r²SCAN+rVV10//rev-vdW-DF2 run on AlH2(Me-amd) adsorbed on Al/Cu-terminated θ-CuAl2(101), Me-amd: N,N'-dimethylacetamidinate (remark: the same calculation in rev-vdW-DF2 missed its lab check on binding energies) finished: ΔG of adsorption at 200 °C and a pressure of 10 Pa, harmonic adsorbate model = -0.31 eV, ΔG of adsorption at 300 °C and a pressure of 10 Pa, harmonic adsorbate model = 0.00 eV, ΔG of adsorption at 400 °C and a pressure of 10 Pa, harmonic adsorbate model = 0.32 eV